HSE06 predicts that ordered Ga0.5Al0.5P0.25Sb0.75 [P1] (P1 order with 42% unlike pairs) has an energy relative to the C2 order of 9.591 meV/atom.
LC-ωPBE predicts that HgZn2Cd2STe4 [P1] (P1 order with 56% unlike pairs) (remark: doubtful: it includes the strain energy of another functional's geometry) has an energy relative to the C2 order of 4.510 meV/atom.
PBEsol gives PbSnZn2As2Sb2 [Ama2] an energy relative to the C2 order of 6.362 meV/atom.
PBEsol gives ordered MgSnP0.5As1.5 [Cc] an energy relative to the C2 order of 32.98 meV/atom.
SOGGA predicts that ordered MgGeP1.5As0.5 [C2] (P1 order with 67% unlike pairs) (remark: doubtful: it includes the strain energy of another functional's geometry) has an energy relative to the C2 order of -0.009 meV/atom.
PET-MAD-S 1.6 (machine-learned potential) predicts that ordered HfTe0.25Se0.75 [Cc] (Cc order with 38% unlike pairs) has an energy relative to the C2 order of -7.815 meV/atom.
HSE12 predicts that ordered ZnSiP0.5SbAs0.5 [P1] (P1 order with 50% unlike pairs) (remark: doubtful: it includes the strain energy of another functional's geometry) has an energy relative to the C2 order of -2.486 meV/atom.
r2SCAN predicts that ordered BeGeP0.5Sb0.5As [Pm] (P1 order with 50% unlike pairs) (remark: doubtful: a label or description may not fit the structure that was computed) has an energy relative to the C2 order of 59.94 meV/atom.
LDA predicts that ordered Zr0.5Ti0.5N [C2/m] (remark: doubtful: it includes the strain energy of another functional's geometry) has an energy relative to the C2 order of -14.13 meV/atom.
MACE-MPA-0 (machine-learned potential) predicts that Ag2HgSnS2Se2 [P1] (P1 order with 50% unlike pairs) has an energy relative to the C2 order of 43.23 meV/atom.
PBEsol predicts that CdCu2GeSe2Te2 [P1] (P1 order with 67% unlike pairs) has an energy relative to the C2 order of 12.98 meV/atom.
r2SCAN+D3(BJ) gives As2SO2 [P1] (P1 order with 56% unlike pairs) an energy relative to the C2 order of -20.19 meV/atom.